Calculated properties

| Formula | Symmetry | Case | Method | Result |
|---|---|---|---|---|
| Sc6Sn2C | Fm-3m, No. 225 | - | HSE12 | density of states within about 0.2 eV of the Fermi level 0.783 states/eV per atom |
| La2NiZn | Amm2, No. 38 | 3 GPa | PBEsol | density of states within about 0.2 eV of the Fermi level 1.050 states/eV per atom; mean Fermi velocity 2.533 10⁵ m/s |
| Ti4ZnCoN2 | Amm2, No. 38 | (010) biaxial strain, ε_∥ = +2.4%, ε_⊥ = 0 | PBEsol | density of states within about 0.2 eV of the Fermi level 0.638 states/eV per atom; energy relative to the unstrained cell 18.73 meV/atom; mean in-plane stress, positive in tension 10.00 GPa |
| BaPd2Cu3 | P6/mmm | - | HSE06 | density of states within about 0.2 eV of the Fermi level 0.254 states/eV per atom |
| ScPt6Zn | P4/mmm, No. 123 | - | LDA | density of states within about 0.2 eV of the Fermi level 0.709 states/eV per atom |
| TaNb2Cr2Mo | Cmmm, No. 65 | - | HSE06 | density of states within about 0.2 eV of the Fermi level 0.593 states/eV per atom |
| ZrTiMo | I4mm, No. 107 | - | r2SCAN | density of states within about 0.2 eV of the Fermi level 1.374 states/eV per atom; mean Fermi velocity 2.619 10⁵ m/s; Drude plasma energy (mean over directions) 4.185 eV; Drude plasma energy (in the basal plane) 4.594 eV; Drude plasma energy (along c) 3.214 eV; resistivity times mean free path, ρλ (mean over directions) 8.332 10⁻¹⁶ Ω m² |
| Sr2ZrAlO6 | Fm-3m, No. 225 | in the unit cell of Sr2TiAlO6 | WC | density of states within about 0.2 eV of the Fermi level 0.440 states/eV per atom |
| SrIrCuZn | R3m | - | optB88-vdW | density of states within about 0.2 eV of the Fermi level 0.438 states/eV per atom; mean Fermi velocity 4.673 10⁵ m/s |
| Lu2CuAl3 | P3m1, No. 156 | - | PBEsol+SOC | density of states within about 0.2 eV of the Fermi level 0.499 states/eV per atom |
| Na2NiZnO4 | P2/m, No. 10 | +2.4% uniaxial strain parallel to [100] | vdW-DF-C09 | density of states within about 0.2 eV of the Fermi level 0.300 states/eV per atom |
| β1-Cu3Al | Fm-3m, No. 225 | uniaxially strained by +2% along [001], zero transverse strain | r2SCAN | density of states within about 0.2 eV of the Fermi level 0.258 states/eV per atom; mean Fermi velocity 12.20 10⁵ m/s; energy relative to the unstrained cell 2.838 meV/atom; uniaxial stress, positive in tension 3.329 GPa |
| AuCu2SbS4 | I-42m, No. 121 | -1% uniaxial strain parallel to [001] | PBEsol | density of states within about 0.2 eV of the Fermi level 0.237 states/eV per atom; energy relative to the unstrained cell 0.210 meV/atom; uniaxial stress, positive in tension -0.376 GPa |
| ZrMo3CN3 | P3m1, No. 156 | in the unit cell of TiMo3CN3 | AM05 | density of states within about 0.2 eV of the Fermi level 0.370 states/eV per atom |
| Zr4PtGe | I422, No. 97 | - | r2SCAN+SOC | density of states within about 0.2 eV of the Fermi level 0.989 states/eV per atom |
| TiPtTe4 | P-3m1, No. 164 | - | r2SCAN+SOC | density of states within about 0.2 eV of the Fermi level 0.424 states/eV per atom |
| ZrRh2Cu | P4/mmm | - | WC | density of states within about 0.2 eV of the Fermi level 0.874 states/eV per atom; mean Fermi velocity 2.970 10⁵ m/s |
| Ca2AgIn | P4/mmm, No. 123 | - | OFR2 | density of states within about 0.2 eV of the Fermi level 0.626 states/eV per atom |
| Lu2SbTe | R3m, No. 160 | in the unit cell of Y2SbTe | vdW-DF-cx | density of states within about 0.2 eV of the Fermi level 0.596 states/eV per atom; mean Fermi velocity 3.563 10⁵ m/s |
| Ti6Ga2C | P4/mmm | -2% uniaxial strain along [001] | rMS-RPBEl | density of states within about 0.2 eV of the Fermi level 0.983 states/eV per atom |
| ordered Hf0.5Zr0.5Ge | R-3m, No. 166 | in the unit cell of HfTiGe2 | TPSS | density of states within about 0.2 eV of the Fermi level 0.226 states/eV per atom; mean Fermi velocity 4.893 10⁵ m/s |
| CaInGe | P3m1, No. 156 | - | r2SCAN | density of states within about 0.2 eV of the Fermi level 0.356 states/eV per atom; mean Fermi velocity 6.264 10⁵ m/s; Drude plasma energy (mean over directions) 3.958 eV; Drude plasma energy (in the basal plane) 3.667 eV; Drude plasma energy (along c) 4.482 eV; resistivity times mean free path, ρλ (mean over directions) 21.28 10⁻¹⁶ Ω m² |
| MgSi2 | R-3m, No. 166 | - | LDA | density of states within about 0.2 eV of the Fermi level 0.265 states/eV per atom; mean Fermi velocity 8.145 10⁵ m/s |
| TiVSi | P4/nmm, No. 129 | uniaxially strained by +2% along [100], zero transverse strain | r2SCAN | density of states within about 0.2 eV of the Fermi level 0.529 states/eV per atom; energy relative to the unstrained cell 3.287 meV/atom; uniaxial stress, positive in tension 3.511 GPa |